DFT results

Calculations on Sr3HfZr2O9 (Cmmm) with DFT-LDA (remark: doubtful) yield a direction-averaged hole mass mh (harmonic mean) of 1.221 m0.

With SCAN, we obtain for cubic NaRbSe (F-43m) (remark: doubtful) a direction-averaged hole mass mh (harmonic mean) of 2.507 m0.

Calculations on tetragonal Al2LuLaO6 (I-42m) (+2% biaxial strain in the (001) plane) with GGA-PBE (remark: doubtful) yield a direction-averaged hole mass mh (harmonic mean) of 1.334 m0.

Calculations on monoclinic NbTaY2O8 (C2) (+1.5% uniaxial strain along [001]) with r²SCAN yield a direction-averaged hole mass mh (harmonic mean) of 1.753 m0.